{"formula": "rubidium hexafluorotantalate", "sg": "Fm-3m", "case": "uniaxial strain ∥ [001]: +1%", "xc": "SG4", "energy relative to the unstrained cell [meV/atom]": -0.039, "uniaxial stress, positive in tension [GPa]": 0.272}
{"formula": "In3Sb2", "sg": "P-3m1", "xc": "DFT-PBEsol", "resistivity from phonons at 300 K (in the basal plane) [μΩ cm]": 39.74, "resistivity from phonons at 300 K (along c) [μΩ cm]": 74.00, "electron-phonon coupling constant λ": 0.819, "electrons' mean free path at 300 K [nm]": 4.472}
{"formula": "Ca2MgPAs", "sg": "Cmc21", "xc": "DFT (LDA)", "volume [Å³ per atom]": 23.4}
{"formula": "In2Ga2Se3Te", "sg": "Cm", "case": "(100) biaxial strain, ε = +2%", "xc": "rVV10", "volume [Å³ per atom]": 30.3}
{"formula": "Ti2MoNi", "sg": "P4/mmm", "xc": "DFT-r2SCAN", "remark": "doubtful", "mean Fermi velocity [10⁵ m/s]": 2.936}
{"formula": "BaMg2P2O8", "sg": "R-3", "xc": "SevenNet-0 (machine-learned potential)", "shear modulus (Hill average) [GPa]": 42.84, "Young's modulus (Hill average) [GPa]": 104.4, "elastic constant C11 [GPa]": 179.8, "elastic constant C12 [GPa]": 57.04, "elastic constant C13 [GPa]": 31.14, "elastic constant C33 [GPa]": 56.48}
{"formula": "Ge5Si2C", "sg": "P3m1", "xc": "mBEEF", "formation energy [eV per atom]": 0.28}
{"formula": "Cu4In3AuSn4", "sg": "I-42m", "xc": "LAK", "remark": "doubtful: it includes the strain energy of another functional's geometry", "formation energy [eV per atom]": 0.07}
{"formula": "Hf2MoSb", "sg": "P4/mmm", "xc": "PET-OMat-S (machine-learned potential)", "lowest optical phonon at the zone centre (negative if imaginary) [cm⁻¹]": 87.39}
{"formula": "NbPdPt", "sg": "I4mm", "xc": "r2SCAN+rVV10", "density of states within about 0.2 eV of the Fermi level [states/eV per atom]": 0.471, "mean Fermi velocity [10⁵ m/s]": 4.570}
{"formula": "SrH2PbO2BrCl", "sg": "Cm", "xc": "DFT-PBEsol", "mean electronic relative permittivity": 3.937, "long-wavelength refractive index (mean over directions)": 1.984}
{"formula": "palladium ditelluride", "sg": "Pa-3", "xc": "DFT-PBEsol", "remark": "without LO-TO splitting", "highest zone-center phonon [cm⁻¹]": 165}